| compound | system | method | remark | result |
|---|---|---|---|---|
| a-SiBCN containing 8 at.% H (Si28B24N54C8H10 cell) | reaction Si-C + CH3OH → Si-OCH3 + H-C of one molecule with one Si-C bond, at one 1.81 Å bond picked as typical, with the attacked Si bonded to 2 N and 2 C, and the leaving C to 2 B and 2 Si at angles of 81°, 104° and 132° to the bond | r2SCAN+rVV10 | the glass is a bond-switching model; other bonds change too; this glass's gap and easiest reactions may be those of defects; the attacked bond doesn't fully break | ZPVE contribution to the reaction energy ΔEr (w.r.t. the gas-phase reactant and guest-free glass) 0.05 eV |
| otherwise H-covered Si(110) | reaction BH2* + H* → BH* + H2(g) (elimination from an adsorbed fragment; the group's H leaves with the other site's H) at two bonded surface atoms (Ge-BH2 and Ge-H), 1.25 nm² cell | r2SCAN+rVV10 | - | ZPE correction to the reaction energy, to the separated products -0.17 eV |
| vitreous ZnSnO3 | reaction Zn-O + HF → Zn-F + H-O of one molecule with one Zn-O bond, at one 2 Å bond picked for a low transition state and for a low product, with the attacked Zn bonded to 4 O, and the leaving O to 1 Zn and 2 Sn at angles of 102° and 117° to the bond | r2SCAN+rVV10 | a learned potential made the glass; other bonds change too; the molecule falls apart with no barrier; the attacked bond doesn't fully break; includes a lasting rearrangement of the glass | ZPVE contribution to the reaction energy ΔEr (w.r.t. the gas-phase reactant and guest-free glass) 0.12 eV |
| otherwise H-saturated Si(110) | reaction Br* + H* → HBr(g) (recombinative desorption) at two top atoms that face each other across a trough (Si-Br and Si-H), 1.25 nm² cell | r2SCAN+rVV10 | - | ZPE correction to the reaction energy, with separated products as the final state -0.09 eV |
| amorphous Si3N4 surface terminated with 4.3 NH2 and 4.3 NH per nm² | etch step (*N)2(*NH)Si(NH2) + HF(g) + H2O(g) → (*N)(*NH)SiF(NH2) + *NH + H2O(g) (HF breaking the Si-N back bond (to *N), with H2O as the proton's relay), at the Si that starts bonded to N at 1.71, N at 1.71, N at 1.81 and N at 1.85 Å, whose 1.81 Å bond breaks, 1.16 nm² cell | r2SCAN+rVV10 | its edge-sharing tetrahedra may be unusually reactive; one patch of a glass that a learned potential made; one site of one small amorphous model; the surface is metastable, as it has a lower form | ZPE contribution to the overall reaction energy (reactants and products both separated) 0.17 eV |
| vitreous InGaZnO4 | reaction Zn-O + H2S → Zn-SH + H-O of one molecule with one Zn-O bond, at one 2.06 Å bond picked as typical, with the attacked Zn bonded to 5 O, and the leaving O to 1 Ga, 1 Zn and 2 In at angles of 95°, 104° and 125° to the bond | r2SCAN+rVV10 | a learned potential made the glass; other bonds change too; the molecule falls apart with no barrier; includes a lasting rearrangement of the glass | ZPVE contribution to the reaction energy ΔEr (w.r.t. the gas-phase reactant and guest-free glass) 0.17 eV |
| amorphous SiO2 surface bearing 4.1 OH groups per nm² | reaction O-H* + O-ZnCl* → (O)2Zn* + HCl (later ligand exchange; following O-H* + ZnCl2 → O-ZnCl* + HCl; the grafted Zn is bonded to one O and one OH of the surface), 1.45 nm² cell | r2SCAN+rVV10 | may be largely strain; one patch of a glass that a learned potential made | ZPE correction to the reaction energy, with separated products as the final state -0.14 eV |
| clean Y2O3(111), bixbyite (D5_3) structure | ligand transfer O* + SiF4 → O-SiF3* + F*, which hands F to a top Y atom (originally bonded to 5 O), 1.94 nm² cell | r2SCAN+rVV10 | the ligand ends on another atom | zero-point energy correction to the reaction energy, from separated reactants to product 0.01 eV |
| LiF(100) | ligand transfer F* + SiHCl(CH3)2 → Cl* + SiHF(CH3)2, which hands Cl to a top Li atom (originally bonded to 5 F), 1.18 nm² cell | r2SCAN+rVV10 | the product has a lower form | zero-point contribution to the reaction energy with reactants and products both at infinite separation 0.04 eV |
| hydroxylated α-Al2O3(0001) with 15.3 bridging OH per nm² | reaction OH* + N2H4 → NHNH2* + H2O (surface group's replacement), 1.37 nm² cell | r2SCAN+rVV10 | the product isn't quite the equation's | zero-point contribution to the reaction energy, with reactants and products each at infinite separation -0.15 eV |
| hydroxylated anatase TiO2(001), with 4.7 terminal OH per nm² | reaction O-H* + O-Ti(NEt2)3* → (O)2Ti(NEt2)2* + HNEt2 (later ligand exchange; following O-H* + Ti(NEt2)4 → O-Ti(NEt2)3* + HNEt2; the grafted Ti is bonded to one O of the surface), 1.28 nm² cell | r2SCAN+rVV10 | may be largely strain | ZPE correction to the reaction energy, with separated products as the final state 0.02 eV |
| otherwise clean AlN(10-10) | reaction In(CH3)2* → InCH3* + CH3* (decomposition of an adsorbed fragment; the group's CH3 moves to a surface Al atom that is three or more bonds from its site, and its In atom bonds to a surface N atom that is two bonds from its site) at two bonded surface atoms (Al-H and N-In(CH3)2), 1.23 nm² cell | r2SCAN+rVV10 | - | zero-point correction to the reaction energy -0.03 eV |